Simulation summary

* Ca8Pt2Ga (#12): r²SCAN mean Bader basin volume (Ca) 18.8 Å³, mean Bader basin volume (Pt) 58.4 Å³, mean Bader basin volume (Ga) 64.2 Å³